Calculated properties

Within r2SCAN+U, potassium calcium plutonium fluoride (KCaPuF₆) [P3̄1c] is found to have a mean Bader basin volume (K) of 20.7 Å³, a mean Bader basin volume (Ca) of 12.1 Å³, a mean Bader basin volume (Pu) of 20.1 Å³ and a mean Bader basin volume (F) of 18.9 Å³.

Rb3CrPu2Se6 [C2/m] was studied in r2SCAN+rVV10, where its nearest neighbours (Cr–Se) equals 2.65 Å, its nearest neighbours (Pu–Se) equals 2.91 Å and its nearest neighbours (Rb–Se) equals 3.35 Å.

Ni3Rh2B2 [C2/m] was studied in r2SCAN, where its mean Bader basin volume (Ni) equals 9.7 Å³, its mean Bader basin volume (Rh) equals 13.8 Å³ and its mean Bader basin volume (B) equals 6.7 Å³.

Within r2SCAN, vanadium gallium arsenide (V₁₂GaAs₃) [Pmmm] is found to have a permittivity at 633 nm (ε1) of 2.8 and a permittivity at 633 nm (ε2) of 36.

Ca₂NaOSb [P4/mmm] was studied in r2SCAN, where its electrons per atom (filled shells, Sb 5s) equals 1.7, its band centre from the valence band top (filled shells, Sb 5s) equals -8.27 eV, its electrons per atom (filled shells, Sb 5p) equals 4.9, its band centre from the valence band top (filled shells, Sb 5p) equals -1.31 eV, its electrons per atom (filled shells, O 2p) equals 5.4 and its band centre from the valence band top (filled shells, O 2p) equals -3.14 eV.

C₁₃H₁₃Cl₃CuN₄O₂ [P1̄] was studied in r2SCAN+rVV10, where its mean Bader charge (Cu) equals 1.05 e, its mean Bader charge (C) equals 0.33 e, its mean Bader charge (O) equals -1.23 e, its mean Bader charge (N) equals -1.34 e, its mean Bader charge (H) equals 0.34 e and its mean Bader charge (Cl) equals -0.68 e.

Within r2SCAN, strontium calcium palladium silicide (SrCaPdSi₃) [Fmmm] is found to have a states at the Fermi level per eV per atom of its element (Sr 4d) of 0.30, a states at the Fermi level per eV per atom of its element (Ca 3d) of 0.22, a states at the Fermi level per eV per atom of its element (Pd 4d) of 0.19 and a states at the Fermi level per eV per atom of its element (Si 3p) of 0.35.

Within r2SCAN, copper fluoride (Cu₃F₈) [P2₁/c] is found to have an other spins edge below the valence band top of 0.23 eV and an other spins edge above the conduction band bottom of 1.30 eV.

Within r2SCAN+rVV10, Pa₂SSe₂ [R3̄m] is found to have a volume of 25.6 Å³ per atom.

intermetallic Fe₄CoNi₇ [P1̄] was studied in r2SCAN, where its formation energy equals -0.06 eV per atom.

ordered SrIn₀.₅Al₀.₅ [P4/mmm] was studied in r2SCAN, where its colour CIELAB (L*) equals 81, its colour CIELAB (a*) equals 2, its colour CIELAB (b*) equals -6 and its colour CIELAB (C*) equals 6.

potassium silver bromide (K₂AgBr₄) [P4/mmm] was studied in r2SCAN+rVV10 shifted to the HSE06 gap, where its calculated onset above band gap equals 0.08 eV, its onset of direct absorption at 10 per μm equals 1.24 eV, its direct absorption at 589 nm equals 0.17 per μm and its efficiency of an ideal solar cell 0.5 μm thick by direct absorption equals 25.3 %.

FeNi9Al2 [P4/mmm] was studied in r2SCAN, where its absorption of a small sphere in water (400 to 700 nm) equals 14 μm²/μm³ and its absorption of a small sphere in water (700 to 1350 nm) equals 3.1 μm²/μm³.

Within r2SCAN+rVV10, mercury gallium aluminum selenide (HgGaAlSe₄) [I4̄] is found to have an electron mass (in the ab plane) of 0.16 m_e and an electron mass (along c) of 0.27 m_e.

Ag₇NO₁₁ [Fmm2] was studied in r2SCAN, where its width of hyperbolic range equals 0.00 eV and its mean interband ε2 from 800 to 2500 nm equals 9.2.

cesium sodium thallium oxide (Cs₂Na₃TlO₄) [P2₁/c] was studied in r2SCAN, where its bulk over shear modulus equals 2.42, its longitudinal sound speed equals 3.44 km/s, its transverse sound speed equals 1.78 km/s, its mean sound speed equals 1.99 km/s, its Debye temperature equals 221 K and its minimum lattice thermal conductivity equals 0.54 W/(m K).

intermetallic Rh₃Ga₂Al [P4/mmm] was studied in r2SCAN, where its nearest neighbours (Rh–Al) equals 2.59 Å and its nearest neighbours (Rh–Ga) equals 2.59 Å.

Within r2SCAN+U, potassium strontium neptunium oxide (K₂SrNp₂O₇) [I4/mmm] is found to have a sizes of spin moments (with spin-orbit coupling, Np) of 1.63 μB.

Li₄O₄Po [Cmcm] was studied in r2SCAN, where its volume equals 11.2 Å³ per atom.

Within r2SCAN, manganese palladium telluride (MnPd₁₄Te) [Amm2] is found to have a nearest neighbours (Mn–Pd) of 2.72 Å, a nearest neighbours (Pd–Pd) of 2.72 Å and a nearest neighbours (Pd–Te) of 2.72 Å.

yttrium scandium platinum phosphide (Y₂ScPt₇P₃) [I4̄m2] was studied in r2SCAN, where its interband ε2 (3 eV) equals 12 and its interband ε2 (5 eV) equals 9.4.

HfCr6Ge6 [Amm2] was studied in r2SCAN, where its magnetic moment equals 0.00 μB per atom.

Within r2SCAN, IrSnP [P21/c] is found to have an absorption of a small sphere in water (400 to 700 nm) of 11 μm²/μm³ and an absorption of a small sphere in water (700 to 1350 nm) of 7.5 μm²/μm³.

intermetallic Au₁₂In₅Ga₂ [C2/m] was studied in r2SCAN, where its mean Bader basin volume (Au) equals 21.6 Å³, its mean Bader basin volume (In) equals 17.6 Å³ and its mean Bader basin volume (Ga) equals 12.1 Å³.